LaGaF6 (Fm-3m) was studied in r²SCAN (remark: has imaginary modes), where its static k value equals 6.2.
Within r²SCAN+U, CoCrSbO6 (P42nm) (600 K) is found to have a frequency below which phonons contribute 50% of κL in 100 nm grains of 123 cm^-1 and a frequency below which phonons contribute 90% of κL in 100 nm grains of 306 cm^-1.
Ba2Cu2ThS5 (C2/m) was studied in HSE, where its ε_inf equals 5.78, its refractive index equals 2.40, its n_max − n_min equals 0.161, its normal-incidence reflectance below the band gap equals 0.170 and its electronic polarizability volume equals 35.2 Å³ per formula unit.
Within r²SCAN+U, ZnMnAsO6 (P-31c) (600 K) is found to have a frequency below which phonons contribute 50% of κL in 100 nm grains of 90 cm^-1 and a frequency below which phonons contribute 90% of κL in 100 nm grains of 327 cm^-1.